Computed values

We ran HSE06 on the (010) surface plane of monoclinic ordered In$_{0.4}$Al$_{0.6}$As (Cm) (4.1 Å thick film) and found that its electron affinity χ is 3.42 eV.

When the (100) surface plane of orthorhombic ordered Mg$_{0.5}$Zn$_{0.5}$O (Pmma) (10.6 Å thick film) is calculated with HSE12, the electron affinity χ is 1.92 eV.

We ran r2SCAN+rVV10 on the (100) surface plane of orthorhombic AISe (14.6 Å thick film) and found that its electron affinity χ is 4.87 eV.

We ran AM05 on the (11-20) surface of CsGaBiH (P3m1) (9.1 Å film) and found that its electron affinity χ is 2.20 eV.

When the (11$\bar{2}$0) surface plane of rhombohedral K$_4$BeP$_2$ (R$\bar{3}$m) (11.0 Å thick film) is calculated with r2SCAN, the electron affinity χ is 1.70 eV.

We ran PBEsol on the (110) surface of ZrSnS4 (Imma) (7.7 Å film) and found that its electron affinity χ is 5.30 eV.

When S substituting for F in a sheet of UO2F2 (1 in 14) is calculated with BEEF-vdW (remark: doubtful: the result may have an error that comes from the set-up or the analysis), the electron affinity χ is 8.21 eV.

We ran r2SCAN+D4 on the (110) surface of Rb2HgO2 (I4/mmm) (11.6 Å film) and found that its electron affinity χ is 1.37 eV.

When the (001) surface plane of monoclinic CsMoO$_3$ (P2$_1$/m) (14.2 Å thick film) is calculated with HSE06, the electron affinity χ is 1.22 eV.

When a film with its surfaces parallel to the (100) planes of SrAl$_2$Te$_4$ (slab thickness of about 12 Å, indexed in the ordered cell, Te atoms nearest the surface replaced with S) is calculated with PBEsol, the electron affinity χ is 3.32 eV.

When the (11$\bar{2}$0) surface plane of rhombohedral Ge$_5$Si$_4$C (R3m) (3.8 Å thick film) is calculated with mBEEF, the electron affinity χ is 4.70 eV.

When a sheet of MoSSe (R3m) (2 layers) is calculated with r2SCAN+D3(BJ) (remark: doubtful), the electron affinity χ is 3.82 eV.

When the (010) surface plane of monoclinic CaYO$_2$Cl (C2/m) (3.9 Å thick film) is calculated with HISS, the electron affinity χ is 1.54 eV.

When a film with its surfaces parallel to the (010) planes of Ag$_2$PdF$_4$ (slab thickness of about 9 Å, indexed in the ordered cell, F atoms nearest the surface replaced with H) is calculated with PBEsol, the electron affinity χ is 4.95 eV.

When the (110) surface of WSb2S (C2/m) (12.5 Å film) is calculated with r2SCAN, the electron affinity χ is 4.57 eV.

When the (010) surface plane of orthorhombic BaCaSn (Pnma) (10.5 Å thick film) is calculated with HSE06, the electron affinity χ is 2.35 eV.